DFT-r2SCAN run on Sr5Ga2Bi (I4/mcm) finished: μ_0M = 0.093 T, spin polarisation at the Fermi level = 40 %
DFT-r2SCAN run on rhombohedral Co9La2Sc (R-3m) finished: μ_0M = 0.79 T, spin polarisation at the Fermi level = -48 %